Q: What does PBEsol give for Ga substituting for Al (site 2 of 2) in Ag3CuAl2 (space group P3m1) (1 in 8)?
A: The density of states within about 0.4 eV of the Fermi energy is 0.293 states/eV per atom.

Q: What does r2SCAN give for the (001) face of SiGe (space group P4122) (9.7 Å film, hydrogen-capped)?
A: The conduction band minimum below the vacuum level is 3.57 eV.

Q: What does HSE06 give for a neutral Nb vacancy (site 6 of 6) in Nb14RuPt (space group Cmmm) (32-atom cell, from the pure elements) (remark: doubtful: it includes the strain energy of another functional's geometry)?
A: The formation enthalpy is 3.46 eV.

Q: What does r2SCAN+SOC give for the (110) face of Y-Au-Zn compound Y4Au3Zn (space group P4/mmm) (12.6 Å film)?
A: The work function φ is 3.42 eV.

Q: What does WC give for the (100) face of strontium tin sulfide (SrSnS2) (space group Pmn21) (4.1 Å film)?
A: The ionization potential (IP) is 4.45 eV.

Q: What does HSE06 give for Sc4AsSe4 (space group I4/m)?
A: The density of states within about 0.2 eV of the Fermi energy is 0.246 states/eV per atom.

Q: What does LDA give for a two-dimensional (2D) nanosheet of AgP2BiSe6 (space group R-3) (1 layer) (remark: doubtful)?
A: The ionization potential (IP) is 5.79 eV.

Task: estimate the PBEsol result for the (10-10) surface of CaAg2Ga (space group R-3m) (3.9 Å film).
Answer: γ_surf 0.95 J/m2

Q: What does v2-sregTM give for the (010) face of Ag-Al compound AgAl3 (space group Pmmn) (8.0 Å film)?
A: The work function φ is 4.43 eV.

Q: What does r2SCAN+rVV10 give for a neutral C-on-Cl antisite in RbNiC2N2Cl (space group I4/mmm) (28-atom cell)?
A: The total magnetization of the cell is 3 μB and the largest on-site spin moment is 1.633 μB.

Q: What does r2SCAN give for the (110) face of Ti-Mo-Al compound TiMo2Al (space group F-43m) (4.4 Å film)?
A: The density of states within about 0.2 eV of the Fermi energy is 1.015 states/eV per atom.

Task: estimate the HSE06 result for a lead substitutional on aluminum in Ni-Cu-Zn-Al compound NiCuZnAl (space group P4mm) (1 in 8).
Answer: density of states within about 0.4 eV of the Fermi energy 0.260 states/eV per atom

Task: estimate the BLYP result for a (111) surface slab of Mn-Rh compound Mn3Rh (about 8 Å thick, with Ir for the outermost Mn) (remark: doubtful).
Answer: density of states within about 0.2 eV of the Fermi energy 1.182 states/eV per atom

Q: What does r2SCAN give for the (100) face of MgPb4S4Se (space group Imm2) (6.1 Å film)?
A: The average nearest-neighbor distance is 2.762 Å, the separation of the film's two opposite outermost atomic planes is 4.101 Å and the shortest interatomic distance d_min is 2.487 Å.

Q: What does r2SCAN give for the Mn-Fe-Ga compound MnFe6Ga (space group P-6m2) (remark: doubtful)?
A: The enthalpy of formation is 0.07 eV per atom.

Task: estimate the r2SCAN result for Sc substituting for Sr in Sr2ZnWO6 (space group I4/m) (1 in 6).
Answer: cell length a 5.532 Å, length of lattice vector c 7.989 Å and relative change in mean atomic volume -2.034 %

Task: estimate the HSE06 result for a neutral thallium vacancy defect in nickel thallium lead oxide (NiTl2PbO6) (space group C2) (30-atom cell, from the pure elements) (remark: doubtful: it includes the strain energy of another functional's geometry).
Answer: formation enthalpy 3.70 eV

Q: What does PBEsol give for tantalum tungsten carbide (TaWC2) (space group P-6m2)?
A: The density of states within about 0.2 eV of the Fermi energy is 0.424 states/eV per atom.

Task: estimate the SCAN+rVV10 result for Na substituting for Mo in wolframite-type MgMoO4 (space group P2/c) (1 in 4).
Answer: total magnetization of the cell 5 μB and largest on-site spin moment 0.761 μB

Measurements on Eu (bcc, Im-3m) find an ordered moment of 5.9 μB (for Eu, neutron diffraction).
Task: estimate the PBEsol result for Eu (space group P63/mmc).
Answer: mean carrier speed at the Fermi energy 2.421 10⁵ m/s, spin polarisation of the electronic states near the Fermi level 41.26 % and largest on-site spin moment 7.309 μB

Task: estimate the r2SCAN result for Ce2SO3 (space group Pn-3m) (remark: doubtful).
Answer: average electron effective mass 3.29 m_e

Task: estimate the PBEsol result for AgInSTe (space group Cc).
Answer: enthalpy of formation -0.31 eV per atom

Task: estimate the MACE-MPA-0 (machine-learned potential) result for the (11-20) face of Co-Pt-Cu compound Co3PtCu3 (space group R3m) (5.1 Å film).
Answer: γ_surf 1.74 J/m2

Task: estimate the PET-MAD-S 1.6 (machine-learned potential) result for a neutral N vacancy (site 5 of 5) in Ta2W4CN5 (space group P3m1) (48-atom cell, from the pure elements).
Answer: formation enthalpy 2.08 eV